With rev-vdW-DF2, we obtain for ordered CBr0.5Cl0.5 (space group C2/c) an E_form of -0.02 eV per atom.

With HSE06, we obtain for TiPdSi (space group Pnma) an E_form of -0.97 eV per atom.